DFT results

| Crystal | Symmetry | Case | Functional | Net moment [μB/atom] |
|---|---|---|---|---|
| SrCr$_{2}$C$_{2}$ | #139 | (001)-plane biaxial strain: +1%, cell clamped out of plane | HSE | 0.98 |